First-principles data

Q: What does DFT-PBEsol give for wurtzite Al<sub>0.67</sub>Sc<sub>0.33</sub>N with 8.33% Ga on the cation sublattice ((0001) film at +3% biaxial strain, one quasi-random Al28Sc16Ga4N48 cell) (remark: not checked against measurements)?
A: The longitudinal sound speed along c at open circuit is 7.80 km/s.

Q: What does binary-encounter-Bethe (BEB) theory on Hartree-Fock orbitals with an ωB97M-V threshold give for gaseous TiCp(OMe)3 (name: (cyclopentadienyl)trimethoxotitanium) (remark: not checked against measurements; Hartree-Fock's electronic state may differ from DFT's)?
A: The total electron-impact ionization cross section at 70 eV is 25.8 Å², the total electron-impact ionization cross section at 100 eV is 25.7 Å², the total electron-impact ionization cross section at 200 eV is 21.1 Å², the total electron-impact ionization cross section at 500 eV is 12.7 Å² and the total electron-impact ionization cross section at 1000 eV is 7.81 Å².

Q: What does transition-state theory on rev-vdW-DF2//r2SCAN+rVV10 give for the reaction [C5H7O2]* + Mo(C6H6)2 → [C5H7O2]Mo(C6H6)* + C6H6 at a full inhibitor layer of acetylacetone (enol) (bound by Hacac → C5H7O2* + ½ H2; 2.7 per nm²) on bare tungsten(110) (1.48 nm² cell, gas at 10 Pa) (remark: not checked against measurements; a spectator ligand has slipped on or left its metal; a structure isn't fully relaxed; from a constrained structure, not a true saddle; with estimated vibrations)?
A: The log10 of the net rate per site in s⁻¹, ignoring competing reactions (150 °C) is -19.6, the log10 of the net rate per site in s⁻¹, ignoring competing reactions (250 °C) is -16.2 and the log10 of the net rate per site in s⁻¹, ignoring competing reactions (350 °C) is -13.8.

Q: What does HISS give for In-site Mg complexed with added H near the boundary between amorphous Al<sub>2</sub>O<sub>3</sub> and the (001) face of bixbyite In<sub>2</sub>O<sub>3</sub> (3.8 Å into the bixbyite In2O3 from interface 1) (remark: one site in one model; the passivant doesn't stay bonded at the defect; not checked against measurements)?
A: The binding energy (positive if bound) relative to a free H atom (Fermi level at the VBM of bixbyite In2O3) is 5.60 eV.

Task: estimate the r2SCAN + SOC result for B2 TiRu (r2SCAN structure).
Answer: product ρλ of resistivity and mean free path (constant mean free path) 16.6 ×10⁻¹⁶ Ω m²

Q: What does RPBE + Boltzmann transport give for hexagonal LuCd<sub>2</sub> (P6/mmm) (remark: the same calculation in r2SCAN missed its lab check; the phonons aren't converged; the lattice has imaginary phonons at 295 K in one or more functionals)?
A: The phonon-limited resistivity at 673 K (along a) is 41.7 μΩ cm, the phonon-limited resistivity at 673 K (along c) is 32.8 μΩ cm and the phonon-limited resistivity at 673 K (averaged over directions) is 38.2 μΩ cm.

Task: estimate the rev-vdW-DF2 with HSE06 band edges result for Sn<sub>Si</sub> in C40 molybdenum disilicide (with the pure elements as reservoirs) (remark: an unsure finite-size correction; not checked against measurements).
Answer: formation energy with Fermi level in mid gap 2.18 eV and most stable charge with Fermi level in mid gap 0.00 e

Task: estimate the LAK with a full core hole on r2SCAN geometries result for an O atom (neighbours Zn at 1.87 Å (which has 4 O), Zn at 1.87 Å (4 O), Zn at 1.93 Å (4 O)) in amorphous In-Ga-Zn-O (In:Ga:Zn = 5:1:6) (defect-free, quenched sample 3, 1 eV broadening, energy scale calibrated to ZnO's measured peak) (remark: not checked against measurements; a learned potential made the glass).
Answer: peak cross-section of the O K-edge absorption (1st of 3 peaks) 0.92 Mb, peak cross-section of the O K-edge absorption (2nd of 3 peaks) 0.47 Mb and peak cross-section of the O K-edge absorption (3rd of 3 peaks) 0.45 Mb

Q: What does DD-r2SCAN give for interstitial N in β-Ga2O3 (C2/m) (net spin 1 μB at charge +2 and 2 μB at charge +1, in a metastable form at charge +2) (remark: such values missed their lab check)?
A: The emission width at 0 K (electron capture at charge +2) is 0.51 eV.

Q: What does PBEsol ΔSCF on r2SCAN+rVV10 geometries give for a C atom (in CH3O; bonded to 3 H and O) of reacted Hf(OMe)4 (split into C3H9HfO3 (on O and Si) and CH3O (on Si)) on dried amorphous SiO2, with strained, exposed Si and 1.4 free OH per nm² (coverage 0.69 per nm²) (remark: its lab check passed, but had no case like this; one small patch, and a learned potential made the glass; the surface is metastable, as it has a lower form; other products may be lower)?
A: The core-level C 1s binding energy (from the vacuum level of the adsorbate-free surface, calibrated to one measured line) is 291.82 eV.

Q: What does ωB97X-D3(BJ) give for gaseous InBr3(NCMe)⁻ (doublet, in loosely held pieces, anion of: (acetonitrile)tribromoindium)?
A: The zero-point energy is 1.315 eV.

Q: What does r2SCAN+rVV10 give for hydroxylated monoclinic HfO<sub>2</sub>(-111) (2.3 terminal + 2.3 bridging OH nm⁻²) after adsorbing 6.1 HCl nm⁻² (1.31 nm² cell) (remark: from a provisional projection)?
A: The mean ICOHP of the intact back bonds to O before the modification (surface Hf bonded to 1 Cl of the added atoms) is -4.82 eV and the mean ICOHP of the intact back bonds to O after the modification (surface Hf bonded to 1 Cl of the added atoms) is -4.45 eV.

Task: estimate the PBEsol on rescaled r2SCAN geometries result for a free-standing (010) slab, 0.67 nm thick, of orthorhombic nickel monosilicide (NiSi) (Pnma) (4 atomic layers, with 3.5 N atoms/nm² adsorbed in an ordered layer on the top face) (remark: not checked against measurements).
Answer: adsorption energy per N atom (against ½ N2, negative if bound, without zero-point energy) -1.20 eV

Q: What does ωB97M-V//ωB97X-D3(BJ) give for the gas-phase dissociative electron attachment e⁻ + SbEt3 → SbEt2⁻ + C2H5 (remark: not checked against measurements)?
A: The thermochemical threshold energy at 0 K is 1.39 eV.

Q: What does r2SCAN+rVV10//rev-vdW-DF2 give for CHCO/Ir(211) (remark: the same calculation in rev-vdW-DF2 missed its lab check)?
A: The formation energy (against CH4(g), H2O(g) and H2(g)) is 1.96 eV.

Task: estimate the rev-vdW-DF2 on r2SCAN+rVV10 geometries result for single Al adatom on a free-standing h-BN monolayer containing a single N vacancy (remark: the same calculation in r2SCAN+rVV10 missed its lab check).
Answer: binding energy (at its deepest site, against the free atom, positive if bound) 2.28 eV, energy relative to the free atom (at the transition state for passing through) 0.36 eV, energy relative to an adatom on the pristine sheet (at its deepest site) -1.96 eV and energy relative to an adatom on the pristine sheet (at the transition state for passing through) 0.68 eV

Q: What does ωB97X-D3(BJ) give for gaseous SbO(OH)2⁺ (singlet, rearranged, cation of: dihydroxooxoantimony)?
A: The Hirshfeld charge on the Sb atom is 0.99 e.

Q: What does r2SCAN-D4//ωB97X-D3(BJ) give for gaseous Si(nBu)F3 (name: butyltrifluorosilane) (remark: this method's mean absolute error is over its lab check's limit; the ion is at best metastable; a dipole-bound anion wouldn't show in this basis)?
A: The adiabatic electron affinity is -0.76 eV.

Q: What does scalar-relativistic CCSD(T) give for an isolated pair of neutral Se and Br atoms (lowest electronic state found, head-on collision, by centre-of-mass energy) (remark: not checked against measurements)?
A: The distance of closest approach (at 1000 eV) is 0.612 Å.

Q: What does DFT-HSE06 give for wurtzite AlN co-doped with Mg (12.5% of cation sites) and Ti (12.5% of cation sites) (stress-free, one quasi-random Al36Mg6Ti6N48 cell) (remark: the same calculation in r2SCAN+rVV10 missed its lab check)?
A: The optical permittivity perpendicular to c is 4.58 and the optical permittivity along c is 4.86.

Task: estimate the RPBE//r2SCAN+rVV10 result for hydroxylated α-Al2O3(0001), with 15.3 bridging OH per nm², after replacing 10.2 OH per nm² by Cl (1.37 nm² cell) (remark: a rebuilt layer, which a real surface needn't reach).
Answer: shift of the vacuum level from the unmodified surface (against the potential deep in the slab) 3.05 eV

Q: What does PBEsol + Landauer transport give for the CsCl-type NiAl(110) / one sheet of h-BN / CsCl-type NiAl(110) junction (listed from the bottom up, matched at 9:20:9 surface cells, strained by up to 1.6%, each crystal's close-packed rows turned from the last one's by 14° then 14°, taking the sheet's zigzag rows) (remark: the same calculation in r2SCAN missed its lab check on sharp joins of pure metals; an idealized interface; a lower structure may exist)?
A: The specific resistance is 30.4 fΩ m², the mean electron reflection probability is 96.9 % and the Landauer conductance per area is 0.03186 ×10¹⁵ S/m².

Q: What does DFT-r2SCAN give for a Zn atom (neighbours O at 1.91, 2.03, 2.03 and 2.10 Å; H at 1.78 Å; nearest metal Zn at 2.93 Å; 1.78 Å from the defect) at interstitial H (charge 0; as H on metal; nearest metals Zn at 1.8 Å, Zn at 2.7 Å, Ga at 3.0 Å, Ga at 3.3 Å and Ga at 3.3 Å) in amorphous InGaZnO<sub>4</sub> (remark: a learned potential made the glass; this form is never the stable one in HSE06)?
A: The net s spin on the atom (in its PAW sphere) is -0.007 electrons, the net p spin on the atom (in its PAW sphere) is 0.011 electrons and the net d spin on the atom (in its PAW sphere) is 0.068 electrons.

Q: What does DFT-r2SCAN give for an O atom (bonded to 2 In and 1 Zn; 3.55 Å from the defect) at an O vacancy holding one H (charge -1; as H on metal; the missing O was bonded to 3 In and 1 Ga; nearest metals Ga at 1.6 Å, In at 2.2 Å, In at 2.4 Å, In at 2.5 Å and Ga at 3.4 Å) in amorphous In-Ga-Zn-O (In:Ga:Zn = 2:1:2) (remark: such values missed their lab check; a learned potential made the glass; the structure isn't a minimum in HSE06; it may ionize in a larger cell; metals trap two of the electrons, and in HSE06 such forms are almost never as stable as charge +1)?
A: The quadrupole coupling C_Q of ¹⁷O is 5.15 MHz and the field-gradient asymmetry η is 0.28.